{"compound": "Bi2ScReO8", "space_group": "#2", "method": "r2SCAN meta-GGA", "theoretical density [g/cm³]": 7.12, "energy relative to competing phases [meV/atom]": 57, "cohesion energy [eV per atom]": 5.22}
{"compound": "Li10MgCd2H16", "space_group": "#166", "method": "r2SCAN meta-GGA", "theoretical density [g/cm³]": 2.04, "energy relative to competing phases [meV/atom]": 37, "cohesion energy [eV per atom]": 2.28}
{"compound": "Pd5GeTe2", "space_group": "#139", "method": "r2SCAN+rVV10", "theoretical density [g/cm³]": 9.40, "energy relative to competing phases [meV/atom]": 78, "cohesion energy [eV per atom]": 4.28, "DOS(E_F) [per eV per atom]": 0.32}
{"compound": "KLaBe4N4", "space_group": "I4/mcm", "method": "r2SCAN meta-GGA", "theoretical density [g/cm³]": 3.56, "energy relative to competing phases [meV/atom]": -40, "cohesion energy [eV per atom]": 5.08}